Computed values

[SevenNet-l3i5 (machine-learned potential)] La2LiMgRu2Si4 (C222), (001) in-plane biaxial strain of -1.5%: V/N = 18 A^3/atom
[GGA-PBEsol] PdPtIn3 (P2/m): V/N = 20 A^3/atom
[r2SCAN meta-GGA] Al6CuNiPt2 (P3m1): V/N = 15 A^3/atom
[HSE06 hybrid DFT] C5Cr4Ti (R-3m): V/N = 9 A^3/atom
[r²SCAN+rVV10] cubic perovskite BaMoO3: V/N = 13 A^3/atom
[GFN1-xTB (tight binding)] Al4As3Sb (R3m), -2% uniaxial strain along [0001]: V/N = 22 A^3/atom
[MACE-MPA-0 (machine-learned potential)] Ge3PdPt5 (Amm2): V/N = 16 A^3/atom
[r2SCAN meta-GGA] HgPbTe3Zn (I4mm), pressure: 1 GPa: V/N = 29 A^3/atom